Simulation summary

Crystal & System & Theory & Remark & Deformation energy of the surface [eV] & Deformation energy of the adsorbate [eV] & Interaction energy of the deformed adsorbate and surface [eV] & Nonlocal dispersion term of the adsorption energy [eV] & Zero-point energy change on adsorption [eV] & Highest harmonic wavenumber of the adsorbate [cm-1] \\
\hline
AsH3 adsorbed on aminated monoclinic HfO2(001), with 3.8 bridging NH2 and 3.8 bridging OH per nm² & coverage 0.95 per nm², intact & r2SCAN+rVV10 & the surface is metastable, as it has a lower form & 0.07 & 0.01 & -0.53 & -0.23 & 0.05 & 2221 \\